DFT results

CoO3V in P-1, #2 was studied in r2SCAN+U, where its distance to the convex hull equals 15 meV/atom and its ρ_calc equals 5.21 g cm⁻³.
Within HSE06 hybrid DFT, wurtzite-derived GeMnN2 is found to have a clamped-ion dielectric permittivity ε(∞) of 5.56, an index of refraction of 2.36, a birefringence magnitude of 0.030, a reflectivity below the band gap of 0.164 and an electronic contribution to the polarizability of 6.82 Å³ per formula unit.